Within a mean-field microkinetic model on rev-vdW-DF2 (worse than guessing on published processes), NiSi-on-NiSi(111) ALD (thermal, Ni/Si-terminated starting surface, Ni(tmeda)Cl2 → Si2Cl6 → H2) (doses: 10 Pa for 2 s then 100 Pa for 10 s then 100 Pa for 10 s, with 5 s purges, tmeda: tetramethylethylenediamine) (remark: this model missed its lab check; growth from the precursor alone may be false; the model has no sink for the precursor's carbon, so any that stays limits growth; some by-products' volatility is assumed; self-limited growth, off the film's composition; the amount may depend on the film's assumed reach) is found to have a net Ni growth per cycle (200 °C) of 1.2 atoms/nm² and a net Si growth per cycle (200 °C) of 0.54 atoms/nm².
a three-step thermal ALD cycle Ni(Me-amd)2 → HI → H2 depositing Ni on Ni(111) (doses: 10 Pa for 2 s then 100 Pa for 10 s then 100 Pa for 10 s, with 5 s purges, Me-amd: N,N'-dimethylacetamidinate) was studied in a mean-field microkinetic model on RPBE//rev-vdW-DF2 (worse than guessing on published processes) (remark: this model missed its lab check; the model has no sink for the precursor's carbon, so any that stays limits growth; etching; that may be false, as this functional puts deposition too far uphill), where its net Ni growth per cycle (200 °C) equals -2.1 atoms/nm², its net Ni growth per cycle (300 °C) equals -350 atoms/nm² and its net Ni growth per cycle (400 °C) equals -2100 atoms/nm².